| crystal | system | functional | remark | binding energy before reaction (negative if bound) [eV] | reaction energy relative to the separated reactants [eV] |
|---|---|---|---|---|---|
| α-cristobalite SiO2(101) with 4.9 single silanols per nm² | reaction O-H* + VOCl3 → O-VCl3(OH)* (addition across a double bond), 1.63 nm² cell | HSE06-D3(BJ)//r2SCAN+rVV10 | not checked against measurements | -0.56 | -0.11 |